MoTi2Mg, (110)-oriented film, thickness ≈ 9 Å, indices referred to the ordered cell, Ca substituted for the outermost Mg by PBEsol -> E_vac − EF 3.45 eV
CsNiBr3 in P63/mmc, neutral Ni vacancy, 30-atom cell by PBEsol -> calculated largest spacing between adjacent energy levels near the Fermi level 0.374 eV, calculated E_LUMO − E_HOMO 0.000 eV
FeBaP (101) surface in P4/nmm, #129, 10.6 Å thick film by PBEsol -> N(E) within ~0.2 eV of EF 0.932 states/eV per atom, near-EF spin polarization -21.29 %, highest spin moment of any atom 0.927 μ_B
Zn3Mg2S4Te (11-20) surface in R3m, #160, 7.9 Å thick film by HSE06 -> surface formation energy 0.29 J m-2
CsClF6 in R-3m, #166 by PET-MAD-S 1.6 (machine-learned potential) -> VRH shear modulus G 5.33 GPa, polycrystalline Young's modulus (Hill) 14.11 GPa, elastic stiffness c11 20.95 GPa, elastic stiffness c12 7.46 GPa, elastic stiffness c13 10.89 GPa, elastic stiffness c33 20.12 GPa
InAu5 in R32, #155 by PBEsol (remark: doubtful) -> N(E) within ~0.4 eV of EF 0.339 states/eV per atom
pyrochlore-type indium disilicate, point defect Nb(Si), substituted fraction x = 1/8 by HSE06 -> calculated largest spacing between adjacent energy levels near the Fermi level 3.061 eV, calculated E_LUMO − E_HOMO 0.000 eV
ZnCu5Au4 (100) surface in C2/m, #12, 13.4 Å thick film by PET-OMat-S (machine-learned potential) -> surface formation energy 1.14 J m-2
NaCl-type neptunium monosulfide by PBEsol -> unit cell dimension a 5.416 Å, mass density 11.25 g/cc, average distance from each atom to its closest neighbor 2.708 Å, average distance between S and its 6 nearest neighbours 2.708 Å [lab value: a = 5.527 Å]
Ta3W5 in P4/mmm by HSE06 (remark: doubtful: it includes the strain energy of another functional's geometry) -> formation energy -0.12 eV atom⁻¹
SrMg5Y4 in P4/mmm, neutral Mg vacancy (site 2 of 3), 40-atom cell by r2SCAN -> N(E) within ~0.4 eV of EF 0.967 states/eV per atom
Co4Mn2PdFe2 in C2/m, #12 by HSE06 -> calculated band-gap energy 0.00 eV
ScSe2 in P-1, #2, nanosheet, 1-layer by HSE06+D3 -> calculated minimum direct energy gap 2.970 eV
Cd2SnGeAs4 in I-4, (100) surface, 12.0 Å film by r2SCAN -> average distance from each atom to its closest neighbor 2.520 Å, distance between the top and bottom atomic planes of the slab 12.12 Å, minimum distance between any two atoms 2.429 Å
InSbSe3 in P3m1, #156, nanosheet, 3L by PET-MAD-S 1.6+D3(BJ) (machine-learned potential) -> cleaving energy 0.38 J m-2
Al3Zn (110) surface in P4/mmm, #123, 4.0 Å thick film by r2SCAN (remark: doubtful) -> N(E) within ~0.2 eV of EF 0.382 states/eV per atom
Co4Mn (110) surface in I4/m, #87, 3.9 Å thick film by r2SCAN+SOC (remark: doubtful) -> E_vac − EF 4.70 eV
gallium(I) tetrachloroaluminate in P2_1/c, #14, point defect S(Cl) (site 2 of 4), substituted fraction x = 1/16 by rVV10 -> net spin magnetization integrated over the cell 1 μ_B
TaNb2Ru3GeSi2 in Amm2 by HSE06 -> calculated band-gap energy 0.00 eV
Ba2AgB2O6 in C2/m, neutral Ag vacancy, 66-atom cell by HSE06 -> N(E) within ~0.4 eV of EF 0.089 states/eV per atom
InAlPt2Ta2 in P-4m2, #115 by HSE06 -> VRH shear modulus G 85.69 GPa, polycrystalline Young's modulus (Hill) 222.8 GPa, ΔE_mix vs. F-43m TaPtAl and F-43m TaPtIn 5.020 meV atom⁻¹, νH 0.300, isotropic aggregate VP 4.810 km s⁻¹, S-wave velocity of the polycrystalline material 2.571 km s⁻¹
Pb5SnSeTeS4 in Pm, #6 by HSE06 -> ΔE_mix vs. Pm SnPb5SeTe5 and Pm SnPb5SeS5 20.55 meV atom⁻¹
MnAl in Pm-3m by r2SCAN -> N(E) within ~0.4 eV of EF 0.512 states/eV per atom, near-EF spin polarization -37.35 %, highest spin moment of any atom 3.331 μ_B [lab value: MnAl (τ, P4/mmm): ordered moment = 1.94 μB (for Mn)]
MoTiN in P4/nmm, #129 by LDA -> calculated band-gap energy 0.00 eV